Computed values

| Formula | Case | Theory | Remark | Result |
|---|---|---|---|---|
| clean (001) surface of silicon with 2×1 periodicity | reaction GeH3CH3(g) → GeH2CH3* + H* (dissociative adsorption) at neighbouring atoms of two dimers in one row (bare Si and bare Si), 2.36 nm² surface cell | r2SCAN+rVV10 | - | zero-point vibrational contribution to the activation energy out of the adsorbed precursor state -0.11 eV; ZPE correction to the transition state energy, referenced to the separated reactants -0.09 eV; ZPE shift of the initial-state adsorption energy (before reaction) 0.02 eV |
| α-cristobalite SiO2(101) with single silanols (one OH per surface Si) at 4.9 per nm² | reaction O-Hf(C5H5)(NMe2)2* + O3 → O-Hf(NMe2)2(C5H5O3)* (oxidant's insertion; following O-H* + HfCp(NMe2)3 → O-Hf(C5H5)(NMe2)2* + HNMe2; the grafted Hf is bonded to one O of the surface), 1.63 nm² surface cell | r2SCAN+rVV10 | an electron probably moves on adsorption; its electronic state is in doubt; the surface has already gained unpaired spins | zero-point vibrational contribution to the activation energy out of the adsorbed precursor state 0.01 eV; ZPE shift of the initial-state adsorption energy (before reaction) 0.02 eV |
| otherwise unpassivated Ge(001)-(2×1) | reaction H* + H* → H2(g) (recombinative desorption) at the two atoms of one dimer (Ge-H and Si-H), 2.56 nm² surface cell | r2SCAN+rVV10 | other bonds change too; the surface rearranged as it relaxed | zero-point vibrational energy correction to the barrier height -0.10 eV; zero-point vibrational energy (ZPVE) correction to the reaction energy for forming the separated products -0.15 eV |